DFT results

* orthorhombic MoP2 (Cmc21), (021) face, terminated by a half-occupied layer of P, with P and P beneath: DFT-r2SCAN work function 5.56 eV
* B2AsP (P-4m2), C on P's site: DFT-HSE06 E(0/−) - E_VBM 0.06 eV, E_CBM - E(0/−) 1.75 eV
* tetragonal Mg2TiO4 (P4122): DFT-r2SCAN NN Ti–O separation 1.89 Å, NN Mg–O separation 1.98 Å
* rhombohedral Mg3TeO6 (R3), Mg vacancy, Wyck. 3a, frac. coords. 0 0 0.49: r2SCAN with HSE06 band edges zero-phonon line for electron capture in charge state -1 2.54 eV, Franck-Condon shift dFC for capture of an electron by a center of charge -1 1.25 eV, average phonon energy ⟨ħω⟩ for electron trapping at a defect of charge -1 62 meV, lower bound on the HR factor for electron capture at charge -1 20.1, classical activation energy for non-radiative electron capture by a centre of charge -1 0.33 eV, Eem (radiative e⁻ capture, initial charge -1) 1.29 eV